First-principles data

When single S vacancy in a freestanding 2H-WS2 monolayer is calculated with HSE06, the stable defect charge q (EF = midgap) is 0.00 e, the most positive thermodynamically stable charge is 0.00 e and the q_min (stable charge states) is -1 e.
We ran r2SCAN on an In atom (bonded to 5 O; 3.13 Å from the defect) at interstitial H (charge -1; as a hydroxyl; nearest metals In at 2.5 Å, In at 2.7 Å, Zn at 2.8 Å, Zn at 2.8 Å and In at 2.9 Å) in amorphous In-Ga-Zn-O (In:Ga:Zn = 2:1:1) (remark: not checked against measurements; a learned potential made the glass; the structure isn't a minimum in HSE06; metals trap two of the electrons, and in HSE06 such forms are almost never as stable as charge +1; includes a lasting rearrangement of the glass; without the cell's charged background, about 0.2 eV higher per unit of positive charge; with the core hole its sign may differ) and found that its initial-state In 1s core-level binding energy shift relative to the In average in the defect-free film is 0.51 eV and its ΔEB(In 1s, initial state) with respect to the same site in the defect-free cell is 0.36 eV.
When HF adsorbed on hydroxylated m-HfO2(001), 7.6 bridging OH nm⁻² (adsorbed as the whole molecule, 0.95 per square nanometre) is calculated with r2SCAN+rVV10 (remark: not checked against measurements; at best metastable, as a reacted form is lower in r2SCAN+rVV10), the energy of adsorption, negative when adsorption is favorable is -0.79 eV.
We ran rev-vdW-DF2//r2SCAN+rVV10 on N-covered Ge(100) at 3.1 N atoms/nm², starting from the clean p(2×2) buckled-dimer surface (1.28 nm² slab cell) (remark: a rebuilt layer, which a real surface needn't reach; r2SCAN+rVV10 missed its lab check on level shifts) and found that its vacuum potential energy step change from the unmodified surface, relative to the deep-slab potential is -0.03 eV.
We ran r2SCAN+rVV10 on one Pt atom on a substrate-free 1T-SnS2 single layer with an isolated S vacancy in the upper atomic plane of S (adsorbed from below) (remark: this method missed its lab check) and found that its out-of-plane position relative to the sheet center plane is -1.92 Å.
When gaseous Mg(NMe2)(OH)⁻ (doublet, anion of: (dimethylamido)(hydroxo)magnesium) is calculated with ωB97X-D3(BJ), the net Hirshfeld charge on the Mg atom is 0.05 e, the Hirshfeld charge on the NMe2 ligand is -0.57 e, the q_Hirshfeld(OH) is -0.48 e, the Hirshfeld spin population on the Mg atom is 0.84, the Hirshfeld spin population on the dimethylamido ligand is 0.10 and the Hirshfeld spin on the coordinated OH group is 0.06.
When the gas-phase reaction Hf(NCO)4 → Hf(NCO)3 + NCO is calculated with PBE0-D3(BJ) (remark: not checked against measurements), the ΔH_diss(298 K) of the bond is 522.3 kJ/mol and the entropy of reaction at 298 K and 1 bar is 183 J/(mol K).
When an O atom (neighbours In at 2.09 Å (which has 5 O), In at 2.11 Å (6 O), In at 2.12 Å (6 O); 2.71 Å from the defect) at interstitial H (charge -1; as H on metal; nearest metals Zn at 1.7 Å, In at 1.9 Å, Zn at 2.4 Å, In at 3.1 Å and Ga at 3.5 Å) in amorphous InGaZnO4 is calculated with HSE06 ΔSCF on r2SCAN geometries (remark: not checked against measurements; a learned potential made the glass; usually not the lowest form at this charge; without the cell's charged background, about 0.2 eV higher per unit of positive charge), the O 1s BE shift vs. mean O BE of the defect-free film is -0.91 eV.
We ran PBEsol on TaN (P-6m2, No. 187) (WC-type, uniaxial tension along [0001], other stress components relaxed) (remark: past the first instability in r2SCAN) and found that its true axial stress σt under 17.5% tensile strain is 93.9 GPa, its true axial stress σt under 20% tensile strain is 101.3 GPa, its true axial stress σt under 22.5% tensile strain is 107.3 GPa, its true axial stress σt under 25% tensile strain is 112.2 GPa, its true axial stress σt under 27.5% tensile strain is 115.7 GPa and its true axial stress σt under 30% tensile strain is 117.7 GPa.
We ran r2SCAN-D4/SMD//B3LYP-D4 on the aqueous cleavage of the Si-O bond of Si(OH)3-OAl(OH)3⁻ (a cluster model of a silicate of Al) by HF (3 additional explicit H₂O, etchant at 1 mol L⁻¹, alternative pathway (associative) rather than the lowest found) (remark: this method missed its lab check; the metal has fewer neighbors than in many solids, so may react far more easily than its film; the metal may hold too few waters; forms with a further bridge, which can be much lower, were left out) and found that its activation free energy at 25 °C (largest rise from the reactants or any earlier minimum) is 74.2 kJ/mol.
We ran optB88-vdW//r2SCAN+rVV10 on the reaction Mo(NtBu)2(NMe2)2 → C12H29MoN4* + H* (by C-H scission; Mo(NtBu)2(NMe2)2 = bis(tert-butylimido)bis(dimethylamido)molybdenum) on clean Pt(111) (in-plane cell area 1.07 nm²) (remark: not checked against measurements; its electronic state is in doubt) and found that its ΔEr for forming the adsorbed products from the non-interacting reactants is -3.41 eV.
When the gas-phase reaction NH3 + Si(OH)(OSiH3)3 → H2O + Si(NH2)(OSiH3)3 (second reactant: a molecular model of a lone silanol; surface modeled: silica) is calculated with transition-state theory with Eckart tunneling on ωB97M-V//ωB97X-D3(BJ) (remark: not checked against measurements), the log10 of the per-collision reaction probability at 100 °C in the high-pressure limit is -24.6, the log10 of the per-collision reaction probability at 200 °C in the high-pressure limit is -20.6, the log10 of the per-collision reaction probability at 300 °C in the high-pressure limit is -18.0 and the log10 of the per-collision reaction probability at 400 °C in the high-pressure limit is -16.2.
We ran ωB97M-V/C-PCM//B3LYP-D4 on Ge–O bond cleavage in Ge(OH)F2-OGe(OH)3 (a cluster model of GeO2) by H2O2 in aqueous solution with the reagent's O–O bond left intact (explicit solvation by 3 further H2O, 1 mol dm⁻³ etchant, by an associative mechanism) (remark: this method missed its lab check) and found that its relative free energy ΔG of the adduct INT3 at 25 °C with the separated reactants as reference is 16.8 kJ/mol, its Gibbs free energy of the fourth transition state (H transfer) relative to the separated reactants at 25 °C is 17.3 kJ/mol, its ΔG(INT4) vs. separated reactants (adduct, 25 °C) is 17.2 kJ/mol, its Gibbs free energy of the fifth transition state (Ge–O bond cleavage) relative to the separated reactants at 25 °C is 26.1 kJ/mol and its relative free energy of the product complex (PC) at 25 °C, with the sum of the isolated reactants set to zero is 20.6 kJ/mol.
When the reaction cyclo[CH2CH2CH2CHCH]* → cyclo[CH2CH2CHCHCH]* + H* on Si-terminated Mo5Si3(110) is calculated with rev-vdW-DF2, the TS C···H distance (bond cleavage) is 1.54 Å, the TS imaginary mode frequency with a frozen slab (absolute value) is 915 cm-1, the q_Bader(ads) at the TS is -1.47 e and the ZPE difference between transition state and initial state is -0.16 eV.
When 1-octanethiol adsorbed on amorphous SiO2 with 4.1 OH/nm² (2.90 nm² supercell, gas pressure 10 Pa) is calculated with transition-state theory on ωB97M-V//r2SCAN+rVV10 (remark: not checked against measurements; one patch of a glass that a learned potential made; the slab has a lower form), the log10 θ_mol,eq (fractional, non-reactive) at 250 °C is -5.2.
When the reaction Si-CH3 + HF → Si-F + CH4 of one molecule with one Si-CH3 bond in porous organosilicate glass (SiCOH) with two methyl groups to three Si (modelled as Si27C18O45H54) (at one 1.84 Å bond picked for a low transition state, with the attacked Si bonded to O at 1.62, O at 1.62, O at 1.63 and C at 1.84 Å, and the leaving C to H at 1.09, H at 1.09, H at 1.10 and Si at 1.84 Å at angles of 110°, 111° and 111° to the bond) is calculated with PBE0-D3(BJ) on r2SCAN+rVV10 geometries (remark: the same calculation in r2SCAN+rVV10 missed its lab check on reaction energies; the glass is a bond-switching model), the overall reaction energy from the separated molecule and glass to the reacted glass and gaseous by-product (negative if exothermic) is -1.45 eV.